r²SCAN run on CuAu-ordered InGaP₂(001) slab (P4̄m2, #115) finished: γ_surf = 1.0 J m⁻²
r²SCAN run on HgGaAlSiAs₄(100) slab (P4̄2₁m, #113) finished: γ_surf = 0.7 J m⁻²
r2SCAN+rVV10 run on DyMg₂S₃(101̄2) slab (P3̄m1, #164) finished: γ_surf = 0.7 J m⁻²
r2SCAN+rVV10 run on AgHgCdInS₄(110) slab (Pc, #7) finished: γ_surf = 0.4 J m⁻²
r²SCAN run on ZnGa₂GeN₄(102) slab (I4̄2m, #121) finished: γ_surf = 2.0 J m⁻²
r²SCAN run on CrRh₃(0001) slab (P6₃/mmc, #194) finished: γ_surf = 2.2 J m⁻²
r²SCAN run on Ce₃MnC₃(112) slab (Cmcm, #63) finished: γ_surf = 1.2 J m⁻²
r²SCAN run on PaFeSb (F-43m), (210) surface finished: γ_surf = 1.0 J m⁻²
r²SCAN run on Na₂InHf₂O₂N₃(0001) slab (R3̄m, #166) (remark: may be polar) finished: γ_surf = 1.1 J m⁻²
r2SCAN+U run on NiSnO₃(101̄4) slab (R3c, #161) (remark: may be polar) finished: γ_surf = 1.9 J m⁻²
r²SCAN run on TiMoB4 (Immm), (102) surface finished: γ_surf = 2.2 J m⁻²
r²SCAN run on AgCd3 (P63/mmc), (11-20) surface finished: γ_surf = 0.7 J m⁻²